Relaxed structures from a DFT study of these cases:
- tris(acetylacetonato)iridium adsorbed on a full inhibitor layer of (dimethylamino)trimethylsilane (bound by SiMe3(NMe2) → SiC5H14N* + ½ H2; 1.9 per nm²) on bare Ru(0001)
- the reaction Ir(acac)3 → C15H20IrO6* + H* (by C-H scission; Ir(acac)3 = tris(acetylacetonato)iridium) at a full inhibitor layer of (dimethylamino)trimethylsilane (bound by SiMe3(NMe2) → SiC5H14N* + ½ H2; 1.9 per nm²) on bare Ru(0001)
- the reaction Ir(acac)3 → Ir(acac)2* + acac* (Ir(acac)3 = tris(acetylacetonato)iridium) at a full inhibitor layer of (dimethylamino)trimethylsilane (bound by SiMe3(NMe2) → SiC5H14N* + ½ H2; 1.9 per nm²) on bare Ru(0001)
- the reaction [C5H14NSi]* + Ir(acac)3 → acac* + [C5H14NSi]Ir(acac)2* (Ir(acac)3 = tris(acetylacetonato)iridium) at a full inhibitor layer of (dimethylamino)trimethylsilane (bound by SiMe3(NMe2) → SiC5H14N* + ½ H2; 1.9 per nm²) on bare Ru(0001)
- tris(acetylacetonato)iridium adsorbed on a full inhibitor layer of (dimethylamino)trimethylsilane (bound by SiMe3(NMe2) → SiC5H14N* + ½ H2; 1.9 per nm²), less one molecule per cell, on bare Ru(0001)
- the reaction Ir(acac)3 → C15H20IrO6* + H* (by C-H scission; Ir(acac)3 = tris(acetylacetonato)iridium) at a full inhibitor layer of (dimethylamino)trimethylsilane (bound by SiMe3(NMe2) → SiC5H14N* + ½ H2; 1.9 per nm²), less one molecule per cell, on bare Ru(0001)

They can include metastable forms and reference structures, such as a clean host or a free molecule. Learned potentials proposed many of the starting structures, and made any amorphous part.

A slab (C30H63IrN3O6Ru100Si3), relaxed in r2SCAN+rVV10 with the first 50 atoms held:
206
Lattice="13.485 0 0 -6.7425 11.6784 0 0 0 30" pbc="T T F"
Ru 0 1.557 6
Ru 2.697 1.557 6
Ru 5.394 1.557 6
Ru 8.091 1.557 6
Ru 10.788 1.557 6
Ru -1.349 3.893 6
Ru 1.348 3.893 6
Ru 4.045 3.893 6
Ru 6.742 3.893 6
Ru 9.439 3.893 6
Ru -2.697 6.229 6
Ru 0 6.229 6
Ru 2.697 6.229 6
Ru 5.394 6.229 6
Ru 8.091 6.229 6
Ru -4.046 8.564 6
Ru -1.349 8.564 6
Ru 1.348 8.564 6
Ru 4.045 8.564 6
Ru 6.742 8.564 6
Ru -5.394 10.9 6
Ru -2.697 10.9 6
Ru 0 10.9 6
Ru 2.697 10.9 6
Ru 5.394 10.9 6
Ru 1.348 0.779 8.126
Ru 4.045 0.779 8.126
Ru 6.742 0.779 8.126
Ru 9.439 0.779 8.126
Ru 12.136 0.779 8.126
Ru 0 3.114 8.126
Ru 2.697 3.114 8.126
Ru 5.394 3.114 8.126
Ru 8.091 3.114 8.126
Ru 10.788 3.114 8.126
Ru -1.349 5.45 8.126
Ru 1.348 5.45 8.126
Ru 4.045 5.45 8.126
Ru 6.742 5.45 8.126
Ru 9.439 5.45 8.126
Ru -2.697 7.786 8.126
Ru 0 7.786 8.126
Ru 2.697 7.786 8.126
Ru 5.394 7.786 8.126
Ru 8.091 7.786 8.126
Ru -4.046 10.121 8.126
Ru -1.349 10.121 8.126
Ru 1.348 10.121 8.126
Ru 4.045 10.121 8.126
Ru 6.742 10.121 8.126
Ru 4.053 3.902 10.246
Ru 0.003 6.218 10.247
Ru 4.035 8.567 10.245
Ru 0.005 1.567 10.251
Ru 2.693 1.56 10.252
Ru 5.396 1.562 10.253
Ru 8.09 1.561 10.253
Ru 10.785 1.554 10.252
Ru -1.338 3.892 10.255
Ru 1.342 3.889 10.26
Ru 6.74 3.901 10.255
Ru 9.443 3.892 10.252
Ru -2.694 6.224 10.253
Ru 2.696 6.228 10.253
Ru 5.4 6.223 10.261
Ru 8.079 6.229 10.251
Ru -4.057 8.556 10.255
Ru -1.344 8.564 10.252
Ru 1.348 8.573 10.261
Ru 6.741 8.561 10.253
Ru -5.395 10.913 10.255
Ru -2.684 10.894 10.256
Ru 0.008 10.89 10.252
Ru 2.69 10.892 10.255
Ru 5.388 10.9 10.253
Ru 1.337 0.744 12.343
Ru 4.06 0.794 12.282
Ru 6.733 0.817 12.279
Ru 9.462 0.793 12.292
Ru 12.108 0.751 12.277
Ru 2.728 3.127 12.312
Ru 5.402 3.089 12.285
Ru 8.098 3.086 12.293
Ru 10.764 3.124 12.292
Ru 9.479 5.437 12.277
Ru -1.373 5.456 12.285
Ru 1.375 5.468 12.285
Ru 4.014 5.463 12.285
Ru -2.688 7.766 12.283
Ru 0.003 7.753 12.313
Ru 2.705 7.753 12.283
Ru 5.369 7.8 12.311
Ru 8.128 7.789 12.344
Ru -4.045 10.121 12.281
Ru -1.371 10.148 12.344
Ru 4.066 10.136 12.285
Ru 6.723 10.124 12.284
Ru -0.018 3.11 12.387
Ru 6.757 5.434 12.387
Ru 1.356 10.14 12.388
H 2.896 3.64 14.342
H 0.368 7.347 14.339
H 4.844 7.693 14.347
C 1.237 0.36 14.461
C 8.513 7.885 14.463
C -1.644 10.423 14.464
H 9.252 0.374 14.657
N -0.127 3.06 14.661
H 11.236 3.15 14.654
H 7.835 3.475 14.653
N 6.854 5.359 14.662
H -4 7.453 14.747
N 1.374 10.258 14.662
H -6.362 11.409 14.747
H 7.496 0.608 14.806
H 11.908 1.51 14.803
H 5.475 3.775 14.807
H 8.919 4.875 14.805
H -0.812 5.044 14.808
H -4.975 8.929 14.816
H -2.545 9.894 14.816
H 3.436 9.862 14.807
H -4.596 11.524 14.812
H -1.759 11.48 14.751
H 0.95 4.878 14.855
H 4.74 5.384 14.854
H 2.414 8.417 14.853
C -1.441 2.553 15.111
C 7.948 4.472 15.112
C 1.59 11.648 15.114
H 3.636 2.247 15.159
C 2.79 2.936 15.2
C 0.011 4.428 15.191
C 5.598 4.795 15.19
H -1.207 7.4 15.16
C -0.187 7.789 15.199
C 5.505 7.948 15.207
H 5.681 9.025 15.17
C 2.492 9.455 15.189
Si 1.188 1.99 15.312
Si 7.125 7.031 15.315
Si -0.208 9.649 15.313
H 2.912 3.589 16.072
H 0.32 7.357 16.069
H 4.879 7.725 16.079
H 8.446 0.029 16.202
H 5.934 1.845 16.156
H 11.935 2.621 16.199
H 7.942 4.343 16.2
H -2.704 5.613 16.155
H 4.874 11.217 16.163
H -0.031 4.432 16.291
H 5.615 4.755 16.29
H 2.518 9.488 16.289
C 0.874 1.83 17.17
C 5.598 1.976 17.187
H 4.734 2.635 17.209
C -2.425 5.841 17.186
H -1.422 6.258 17.209
C 7.421 6.836 17.173
H 4.784 9.783 17.216
C -0.188 9.998 17.172
C 4.926 10.86 17.194
H -0.103 1.415 17.419
H 8.268 6.196 17.421
H -0.065 11.052 17.422
H 5.286 0.994 17.555
H 1.638 1.167 17.589
H -3.118 6.603 17.551
H 7.615 7.829 17.593
H -1.143 9.663 17.592
H 5.932 11.077 17.564
H 0.959 2.793 17.684
H 6.544 6.43 17.686
H 0.606 9.446 17.683
O 10.536 1.139 17.796
O 7.858 1.978 17.796
O 9.928 3.887 17.799
C 6.713 2.494 18.041
C -2.537 4.617 18.043
C 3.92 11.57 18.047
Ir 9.441 2.337 18.979
C 6.429 3.459 19.014
H 5.411 3.825 19.034
C -1.56 4.378 19.016
H -0.732 5.074 19.036
H 3.419 9.782 19.049
C 3.228 10.846 19.024
C -1.535 3.361 19.976
C 7.296 3.994 19.973
C 2.333 11.334 19.983
O 8.767 0.879 20.175
O 11.046 2.482 20.169
O 8.51 3.652 20.168
H 0.574 10.338 20.63
H 0.366 4.037 20.746
H 7.342 6.003 20.656
H 0.117 2.279 20.759
H 5.742 5.25 20.792
H 2.045 9.37 20.833
C -0.364 3.248 20.907
C 6.811 5.077 20.89
C 1.633 10.375 20.899
H -0.715 3.279 21.94
H 7.051 4.818 21.922
H 1.695 10.735 21.926

A slab (C30H63IrN3O6Ru100Si3), relaxed in r2SCAN+rVV10 with the first 50 atoms held:
206
Lattice="13.485 0 0 -6.7425 11.6784 0 0 0 30" pbc="T T F"
Ru 0 1.557 6
Ru 2.697 1.557 6
Ru 5.394 1.557 6
Ru 8.091 1.557 6
Ru 10.788 1.557 6
Ru -1.349 3.893 6
Ru 1.348 3.893 6
Ru 4.045 3.893 6
Ru 6.742 3.893 6
Ru 9.439 3.893 6
Ru -2.697 6.229 6
Ru 0 6.229 6
Ru 2.697 6.229 6
Ru 5.394 6.229 6
Ru 8.091 6.229 6
Ru -4.046 8.564 6
Ru -1.349 8.564 6
Ru 1.348 8.564 6
Ru 4.045 8.564 6
Ru 6.742 8.564 6
Ru -5.394 10.9 6
Ru -2.697 10.9 6
Ru 0 10.9 6
Ru 2.697 10.9 6
Ru 5.394 10.9 6
Ru 1.348 0.779 8.126
Ru 4.045 0.779 8.126
Ru 6.742 0.779 8.126
Ru 9.439 0.779 8.126
Ru 12.136 0.779 8.126
Ru 0 3.114 8.126
Ru 2.697 3.114 8.126
Ru 5.394 3.114 8.126
Ru 8.091 3.114 8.126
Ru 10.788 3.114 8.126
Ru -1.349 5.45 8.126
Ru 1.348 5.45 8.126
Ru 4.045 5.45 8.126
Ru 6.742 5.45 8.126
Ru 9.439 5.45 8.126
Ru -2.697 7.786 8.126
Ru 0 7.786 8.126
Ru 2.697 7.786 8.126
Ru 5.394 7.786 8.126
Ru 8.091 7.786 8.126
Ru -4.046 10.121 8.126
Ru -1.349 10.121 8.126
Ru 1.348 10.121 8.126
Ru 4.045 10.121 8.126
Ru 6.742 10.121 8.126
Ru 2.695 1.564 10.238
Ru 5.399 1.568 10.246
Ru 4.046 3.892 10.248
Ru -2.689 6.22 10.247
Ru -0.001 6.227 10.249
Ru -1.34 8.56 10.238
Ru 4.044 8.567 10.248
Ru 6.735 8.56 10.239
Ru 5.384 10.897 10.247
Ru 0.008 1.568 10.253
Ru 8.093 1.558 10.257
Ru 10.785 1.558 10.259
Ru -1.339 3.889 10.254
Ru 1.348 3.885 10.26
Ru 6.741 3.902 10.254
Ru 9.441 3.891 10.258
Ru 2.697 6.227 10.257
Ru 5.402 6.232 10.26
Ru 8.078 6.23 10.253
Ru -4.059 8.569 10.251
Ru 1.342 8.569 10.259
Ru -5.382 10.909 10.251
Ru -2.695 10.884 10.251
Ru 0.007 10.887 10.253
Ru 2.69 10.894 10.254
Ru 12.139 0.747 12.303
Ru 1.311 0.755 12.337
Ru 4.033 0.768 12.291
Ru 6.717 0.793 12.304
Ru 9.45 0.801 12.296
Ru 2.722 3.122 12.293
Ru 5.361 3.123 12.285
Ru 8.107 3.093 12.297
Ru 10.764 3.112 12.296
Ru 4.024 5.445 12.294
Ru -1.322 5.471 12.286
Ru 1.359 5.472 12.294
Ru 9.467 5.465 12.304
Ru -2.694 7.803 12.293
Ru -0.002 7.758 12.294
Ru 2.714 7.764 12.292
Ru 5.371 7.803 12.293
Ru 8.136 7.762 12.337
Ru -4.045 10.12 12.296
Ru 4.055 10.09 12.285
Ru 6.761 10.11 12.294
Ru -1.35 10.166 12.338
Ru 0.001 3.151 12.406
Ru 6.709 5.432 12.406
Ru 1.386 10.098 12.407
C 0.103 0.277 14.08
C 9.143 6.951 14.085
C -1.153 11.453 14.078
H 12.459 0.492 14.2
H 6.342 0.644 14.199
H 9.521 5.866 14.203
H 4.666 0.205 14.512
H -3.51 7.537 14.519
H 6.937 10.94 14.513
N -0.041 3.123 14.719
N 6.751 5.402 14.72
N 1.382 10.15 14.719
H 8.454 0.577 14.805
H 3.126 2.253 14.762
H 11.459 2.349 14.809
H 6.824 3.296 14.802
H -1.901 4.114 14.801
H 8.414 4.071 14.809
H -0.955 7.846 14.768
H 5.916 8.578 14.757
H 3.174 11.26 14.804
H 1.697 4.321 14.939
H 4.841 6.303 14.939
H 1.546 8.046 14.942
H 4.846 4.535 14.987
H 0.165 5.205 14.989
H 3.079 8.927 14.99
C -1.444 3.195 15.188
C 7.391 4.152 15.188
C 2.149 11.328 15.187
Si 0.728 1.574 15.27
C 0.667 4.283 15.302
C 5.391 5.432 15.301
Si 7.705 6.844 15.272
C 2.029 8.956 15.303
Si -0.344 10.264 15.269
C 2.556 1.801 15.581
C 6.59 8.311 15.578
C -1.064 8.569 15.583
H 2.984 0.809 15.764
H -2.138 8.696 15.76
H 7.232 9.179 15.763
H -1.499 3.197 16.281
H 7.418 4.103 16.281
H 2.174 11.378 16.28
H 0.662 4.232 16.402
H 5.437 5.452 16.401
H 1.988 8.988 16.403
H 2.696 2.395 16.49
H 6.002 8.134 16.484
H -0.625 8.155 16.496
H 5.734 2.396 16.726
H -2.175 5.522 16.683
H 4.505 10.806 16.708
C 0.084 1.21 17
C 8.337 6.473 17.005
C -0.336 11.01 16.996
H 6.819 0.338 17.051
H 12.49 1.07 17.06
H 8.997 5.609 17.071
H 0.566 0.295 17.361
H 8.887 7.349 17.365
H -1.369 11.046 17.358
H 0.348 2.012 17.698
C -1.811 5.593 17.707
H -0.742 5.793 17.701
H 7.508 6.304 17.701
H 4.023 9.439 17.739
H 0.229 10.386 17.697
C 4.388 10.464 17.735
C 5.503 2.657 17.758
H 4.788 3.477 17.775
O 10.294 0.935 18.2
H 5.033 1.782 18.216
O 7.784 2.309 18.215
O 10.237 3.793 18.19
H -2.316 6.444 18.172
H 5.38 10.475 18.196
C 6.749 2.992 18.528
C -2.14 4.354 18.492
C 3.486 11.376 18.516
Ir 9.446 2.352 19.358
C -1.242 3.937 19.482
C 6.675 3.981 19.516
H -0.317 4.493 19.547
C 2.685 10.817 19.52
H 5.732 4.504 19.592
H 2.707 9.738 19.596
C -1.403 2.898 20.403
C 7.667 4.363 20.423
C 1.876 11.485 20.443
O 8.51 1.071 20.578
O 11.042 2.174 20.553
O 8.817 3.827 20.557
H 0.123 1.574 21.057
H 8.114 6.312 21.143
H -0.018 10.892 21.2
C -0.28 2.551 21.335
H 0.523 3.284 21.301
H 6.398 5.882 21.287
H 1.22 9.627 21.329
C 7.414 5.504 21.365
C 1.037 10.696 21.404
H -0.662 2.466 22.353
H 7.609 5.181 22.388
H 1.235 11.033 22.423

A slab (C15H42N3Ru100Si3), relaxed in r2SCAN+rVV10 with the first 50 atoms held:
163
Lattice="13.485 0 0 -6.7425 11.6784 0 0 0 25" pbc="T T F"
Ru 0 1.557 6
Ru 2.697 1.557 6
Ru 5.394 1.557 6
Ru 8.091 1.557 6
Ru 10.788 1.557 6
Ru -1.349 3.893 6
Ru 1.348 3.893 6
Ru 4.045 3.893 6
Ru 6.742 3.893 6
Ru 9.439 3.893 6
Ru -2.697 6.229 6
Ru 0 6.229 6
Ru 2.697 6.229 6
Ru 5.394 6.229 6
Ru 8.091 6.229 6
Ru -4.046 8.564 6
Ru -1.349 8.564 6
Ru 1.348 8.564 6
Ru 4.045 8.564 6
Ru 6.742 8.564 6
Ru -5.394 10.9 6
Ru -2.697 10.9 6
Ru 0 10.9 6
Ru 2.697 10.9 6
Ru 5.394 10.9 6
Ru 1.348 0.779 8.126
Ru 4.045 0.779 8.126
Ru 6.742 0.779 8.126
Ru 9.439 0.779 8.126
Ru 12.136 0.779 8.126
Ru 0 3.114 8.126
Ru 2.697 3.114 8.126
Ru 5.394 3.114 8.126
Ru 8.091 3.114 8.126
Ru 10.788 3.114 8.126
Ru -1.349 5.45 8.126
Ru 1.348 5.45 8.126
Ru 4.045 5.45 8.126
Ru 6.742 5.45 8.126
Ru 9.439 5.45 8.126
Ru -2.697 7.786 8.126
Ru 0 7.786 8.126
Ru 2.697 7.786 8.126
Ru 5.394 7.786 8.126
Ru 8.091 7.786 8.126
Ru -4.046 10.121 8.126
Ru -1.349 10.121 8.126
Ru 1.348 10.121 8.126
Ru 4.045 10.121 8.126
Ru 6.742 10.121 8.126
Ru 2.694 1.566 10.24
Ru 5.397 1.57 10.245
Ru 8.096 1.558 10.249
Ru 4.046 3.892 10.25
Ru 9.44 3.888 10.249
Ru -2.687 6.22 10.245
Ru -1.338 8.561 10.24
Ru 4.045 8.567 10.249
Ru 6.734 8.558 10.241
Ru 5.383 10.895 10.245
Ru 0.008 1.568 10.251
Ru 10.783 1.56 10.251
Ru -1.338 3.887 10.255
Ru 1.347 3.885 10.262
Ru 6.742 3.904 10.256
Ru -0.001 6.228 10.25
Ru 2.697 6.227 10.256
Ru 5.402 6.231 10.261
Ru 8.078 6.23 10.251
Ru -4.058 8.57 10.252
Ru 1.342 8.569 10.261
Ru -5.382 10.908 10.252
Ru -2.696 10.885 10.253
Ru 0.007 10.887 10.251
Ru 2.688 10.895 10.255
Ru 12.129 0.748 12.295
Ru 1.305 0.757 12.338
Ru 4.04 0.769 12.299
Ru 6.723 0.8 12.297
Ru 9.447 0.806 12.293
Ru 2.721 3.121 12.295
Ru 5.362 3.131 12.287
Ru 8.112 3.092 12.293
Ru 10.761 3.108 12.292
Ru 4.027 5.443 12.294
Ru -1.315 5.465 12.287
Ru 1.356 5.472 12.294
Ru 9.471 5.456 12.295
Ru -2.697 7.796 12.3
Ru -0.004 7.761 12.295
Ru 2.715 7.767 12.292
Ru 5.372 7.804 12.294
Ru 8.137 7.757 12.338
Ru -4.045 10.12 12.299
Ru 4.048 10.087 12.286
Ru 6.756 10.115 12.301
Ru -1.346 10.17 12.339
Ru 0.008 3.147 12.411
Ru 6.71 5.441 12.411
Ru 1.379 10.095 12.412
C 0.038 0.234 14.035
C 9.223 6.917 14.035
C -1.159 11.527 14.035
H 12.386 0.465 14.154
H 6.354 0.716 14.156
H 9.589 5.817 14.155
H 4.665 0.304 14.467
H -3.408 7.485 14.465
H 6.846 10.889 14.465
N 0.022 3.108 14.753
H 6.503 3.38 14.836
H -1.674 4.355 14.839
N 6.739 5.473 14.751
N 1.338 10.102 14.751
H 3.266 10.949 14.84
H 8.696 0.458 14.872
H 11.438 2.625 14.871
H 8.188 3.919 14.87
H 4.971 6.636 14.949
H 1.22 7.989 14.948
H 3.048 1.998 14.966
H 1.912 4.06 14.952
H 4.723 4.886 14.956
H 0.519 5.148 14.952
H -1.133 8.033 14.959
H 6.194 8.647 14.967
H 2.858 8.654 14.955
C -1.349 3.387 15.235
C 7.18 4.144 15.233
C 2.264 11.151 15.236
Si 0.613 1.475 15.299
C 0.886 4.177 15.303
C 5.382 5.691 15.303
Si 7.86 6.797 15.299
C 1.831 8.82 15.303
Si -0.372 10.404 15.296
C 2.428 1.511 15.723
C 6.924 8.353 15.724
C -1.245 8.812 15.718
H 2.765 0.471 15.799
H -2.315 9.037 15.796
H 7.658 9.163 15.801
H -1.386 3.422 16.332
H 7.168 4.094 16.33
H 2.311 11.165 16.333
H 0.867 4.169 16.404
H 5.4 5.683 16.404
H 1.829 8.839 16.403
H 2.59 1.991 16.693
H 6.427 8.254 16.694
H -0.909 8.429 16.686
H 6.846 0.682 16.809
H 12.162 0.909 16.807
H 9.316 5.4 16.805
C -0.248 1.065 16.923
C 8.645 6.254 16.923
C -0.3 11.352 16.922
H 0.179 0.132 17.306
H 9.241 7.088 17.306
H -1.321 11.448 17.303
H -0.095 1.829 17.69
H 7.906 6.005 17.689
H 0.284 10.835 17.69

A slab (C15H42N3Ru100Si3), relaxed in r2SCAN+rVV10 with the first 50 atoms held:
163
Lattice="13.485 0 0 -6.7425 11.6784 0 0 0 25" pbc="T T F"
Ru 0 1.557 6
Ru 2.697 1.557 6
Ru 5.394 1.557 6
Ru 8.091 1.557 6
Ru 10.788 1.557 6
Ru -1.349 3.893 6
Ru 1.348 3.893 6
Ru 4.045 3.893 6
Ru 6.742 3.893 6
Ru 9.439 3.893 6
Ru -2.697 6.229 6
Ru 0 6.229 6
Ru 2.697 6.229 6
Ru 5.394 6.229 6
Ru 8.091 6.229 6
Ru -4.046 8.564 6
Ru -1.349 8.564 6
Ru 1.348 8.564 6
Ru 4.045 8.564 6
Ru 6.742 8.564 6
Ru -5.394 10.9 6
Ru -2.697 10.9 6
Ru 0 10.9 6
Ru 2.697 10.9 6
Ru 5.394 10.9 6
Ru 1.348 0.779 8.126
Ru 4.045 0.779 8.126
Ru 6.742 0.779 8.126
Ru 9.439 0.779 8.126
Ru 12.136 0.779 8.126
Ru 0 3.114 8.126
Ru 2.697 3.114 8.126
Ru 5.394 3.114 8.126
Ru 8.091 3.114 8.126
Ru 10.788 3.114 8.126
Ru -1.349 5.45 8.126
Ru 1.348 5.45 8.126
Ru 4.045 5.45 8.126
Ru 6.742 5.45 8.126
Ru 9.439 5.45 8.126
Ru -2.697 7.786 8.126
Ru 0 7.786 8.126
Ru 2.697 7.786 8.126
Ru 5.394 7.786 8.126
Ru 8.091 7.786 8.126
Ru -4.046 10.121 8.126
Ru -1.349 10.121 8.126
Ru 1.348 10.121 8.126
Ru 4.045 10.121 8.126
Ru 6.742 10.121 8.126
Ru 2.693 1.565 10.245
Ru 6.742 3.902 10.247
Ru 9.439 3.886 10.234
Ru -2.704 6.221 10.243
Ru 8.084 6.221 10.246
Ru -1.355 8.58 10.24
Ru 1.357 8.569 10.244
Ru 6.736 8.566 10.243
Ru -2.714 10.91 10.196
Ru -0.002 10.898 10.236
Ru 2.696 10.888 10.24
Ru 5.393 10.897 10.25
Ru 8.095 1.538 10.258
Ru 0.003 1.568 10.274
Ru 5.395 1.555 10.255
Ru 10.788 1.555 10.253
Ru -1.338 3.889 10.26
Ru 1.356 3.887 10.263
Ru 4.063 3.898 10.251
Ru 0.001 6.216 10.25
Ru 2.703 6.225 10.267
Ru 5.408 6.221 10.265
Ru -4.04 8.579 10.256
Ru 4.034 8.574 10.264
Ru -5.394 10.915 10.253
Ru 1.363 0.758 12.346
Ru 4.089 0.761 12.279
Ru 6.733 0.806 12.301
Ru 9.414 0.797 12.293
Ru 12.126 0.798 12.282
Ru 2.756 3.118 12.299
Ru 5.404 3.087 12.285
Ru 8.12 3.077 12.283
Ru 10.782 3.089 12.283
Ru -1.354 5.452 12.283
Ru 1.392 5.454 12.291
Ru 4.057 5.456 12.298
Ru 9.47 5.469 12.313
Ru 2.731 7.742 12.314
Ru -2.728 7.753 12.326
Ru -0.005 7.784 12.309
Ru 5.396 7.776 12.289
Ru 8.057 7.833 12.27
Ru -4.03 10.115 12.284
Ru -1.318 10.111 12.342
Ru 6.78 10.091 12.276
Ru 0.021 3.136 12.411
Ru 6.786 5.446 12.415
Ru 4.079 10.138 12.388
Ru 1.337 10.084 12.525
C -0.146 9.386 13.828
C -3.294 6.318 14.141
H -0.078 8.217 14.082
H -3.073 7.432 14.267
C 1.402 0.491 14.473
H 12.132 0.282 14.573
H 8.188 3.356 14.583
H 3.311 3.51 14.563
H 1.55 4.948 14.614
H -2.441 5.796 14.602
N 4.099 10.307 14.599
H 10.4 0.693 14.701
N 0.163 3.329 14.721
H 6.409 3.257 14.691
N 7.174 5.231 14.703
Si 2.303 9.902 14.667
H 2.364 0.03 14.753
H -1.896 3.792 14.793
H -0.153 5.422 14.799
H 7.779 8.442 14.828
H -0.4 9.741 14.83
H -6.117 11.48 14.82
H 2.711 7.396 14.947
H 4.853 8.379 14.904
C 7.29 3.8 15.048
H 6.06 9.67 14.985
C 4.424 11.66 15.022
C 0.6 4.689 15.104
H 5.108 5.141 15.102
H 11.976 2.127 15.21
Si 8.677 6.153 15.244
H 5.797 6.763 15.158
C -1.178 3.152 15.317
C 5.035 9.395 15.25
Si 1.351 2.093 15.377
C 3.036 2.903 15.442
C 5.976 5.726 15.419
H 3.796 2.121 15.514
C 2.293 8.218 15.545
H 8.251 0.428 15.607
C 8.143 7.883 15.698
H 1.266 7.94 15.792
C 1.65 11.094 15.993
H 11.276 0.047 16.116
H 7.37 3.655 16.133
H -4.458 8.416 16.062
H 0.748 4.773 16.192
H 3.121 3.558 16.315
H 4.932 9.435 16.345
H -1.174 3.417 16.382
H 0.684 10.748 16.367
H 6.092 5.631 16.509
H 7.377 7.913 16.476
H 2.857 8.27 16.482
H 9.702 4.309 16.604
C 9.265 5.29 16.806
H 2.332 11.136 16.848
C 0.854 1.803 17.172
H -0.086 1.253 17.263
H 10.043 5.911 17.258
H 8.474 5.16 17.55
H 1.632 1.193 17.639
H 0.767 2.724 17.756
